Simulation summary

Bi1 O4 P1 [Cmcm, No. 63] by PBE+D3 => hole eff. mass (directional harmonic avg.) 0.756 m0
paraelectric LiNbO3 [R-3c], at 1.5 GPa by DFT-LDA (remark: doubtful) => hole eff. mass (directional harmonic avg.) 1.727 m0
HfZr2TiO8 [I-42m] by DFT (r2SCAN) => hole eff. mass (directional harmonic avg.) 1.666 m0
Mg3ZnO4 [Pmmm] by PBE+D3(BJ) => hole eff. mass (directional harmonic avg.) 1.443 m0
rock-salt CaSe [Fm-3m] by DFT (r2SCAN) => hole eff. mass (directional harmonic avg.) 0.431 m0
Ga2 Se1 Te3 Tl2 [Fmm2, No. 42] by DFT (PBE) => hole eff. mass (directional harmonic avg.) 0.522 m0
In1 N2 Sc1 [Cm, No. 8], lattice parameters set to InGaN₂ values by DFT (PBE) (remark: doubtful) => hole eff. mass (directional harmonic avg.) 1.087 m0
Ge3Si3N8 [C2] by DFT (PBE) (remark: doubtful) => hole eff. mass (directional harmonic avg.) 1.422 m0
Ga5AlP5As [Cm] by r²SCAN+rVV10 => hole eff. mass (directional harmonic avg.) 0.252 m0
Al1 B1 In1 N3 [Cmcm, No. 63] by r²SCAN+rVV10 => hole eff. mass (directional harmonic avg.) 0.889 m0
Ge3 Pb1 Se4 [Pm, No. 6], +3% equibiaxial strain in (001), other strain components zero by rev-vdW-DF2 => hole eff. mass (directional harmonic avg.) 0.873 m0, strain-induced change in total energy 10.92 meV atom⁻¹, average in-plane stress (tensile positive) 2.252 GPa
As3 Ga5 P2 [I-4m2, No. 119], +0.5% [100] uniaxial strain by vdW-DF-C09 => hole eff. mass (directional harmonic avg.) 0.101 m0